Calculated properties

Calculations on Ta₂Ti₂VN₅ (P6̄m2) with HSE06 (remark: doubtful: it includes the strain energy of another functional's geometry) yield a formation enthalpy of -1.33 eV/atom.
With HISS, we obtain for Bi₃S₃O₂ (I4/mmm) (ε_[100] = +3%, uniaxial) a calculated direct band gap of 0.848 eV.